Simulation summary

reaction of the HF$_2$⁻ anion with GeH$_3$–SnH$_3$ (model compound for GeSn) that cleaves the Ge–Sn linkage in water, direct reaction in 1 M etchant without forming an adduct, 3 extra explicit solvent waters
functional: ωB97M-V/C-PCM//B3LYP-D4
remark: this method missed its lab check; the change with temperature is unreliable
log10 of the Eyring rate constant per bond (s⁻¹) at 80 °C and 1 M etchant: -6.9